Computed values

We ran linear response in PBEsol on cubic LiRuGa<sub>2</sub> in #225 and found that its electron-phonon coupling λ is 0.69.

When B1 CdTe is calculated with linear response in PBEsol, the electron-phonon coupling λ is 1.25.